Calculated properties

WMoSe3Te (Pmn21), sheet, 2 layers
functional: optB88-vdW
remark: doubtful
electron affinity: 4.56 eV

Ba2Bi2O2Se3(0 1 0) (C2/m), 4.2 Å thick layer
functional: DFT (PBEsol)
electron affinity: 2.72 eV

HfZrSe4 (C2/m), nanosheet, 2 layers thick
functional: PBE+D3(BJ)
electron affinity: 5.15 eV

GeSe2 (I-42d), (110) surface, 10.7 Å film
functional: DFT (PBE)
electron affinity: 4.71 eV